With GFN1-xTB (tight binding), we obtain for B₈N₄As₃P [R3m, No. 160] an excess enthalpy over a mechanical mixture of R3m B₂NP and R3m B₂NAs of 15.36 meV/atom.

With GFN1-xTB (tight binding), we obtain for B₄N₂AsP [Pm, No. 6] an excess enthalpy over a mechanical mixture of R3m B₂NP and R3m B₂NAs of 22.71 meV/atom.